Simulation summary

Formula & Case & Theory & Remark & Result \\
\hline
near-interface Sn_Ga plus H in an a-HfO$_{2}$/a-InGa$_{3}$Zn$_{2}$O$_{8}$ stack & z = 1.2 Å into amorphous InGa$_{3}$Zn$_{2}$O$_{8}$, with z = 0 at interface 1 & HISS & one site in one model; one charge is only metastable; the glass itself may hold the carrier; includes a wider rearrangement of the stack; its depth differs with its charge; the same calculation in HSE06 missed its lab check & +2/0 trap level above the valence band edge of amorphous InGa$_{3}$Zn$_{2}$O$_{8}$ 4.16 eV \\
N on O's site near the interface of amorphous Al2O3 on amorphous InGa3Zn2O8 & 5.2 Å into the amorphous Al2O3 from interface 1, at a site bonded to 4 Al & DFT-r2SCAN & one site in one model; a metastable level in HSE06; includes a wider rearrangement of the stack; the same calculation in HSE06 missed its lab check & +3/+2 trap level above the valence band edge of amorphous InGa$_{3}$Zn$_{2}$O$_{8}$ 0.68 eV; +2/0 trap level above the valence band edge of amorphous InGa$_{3}$Zn$_{2}$O$_{8}$ 0.74 eV \\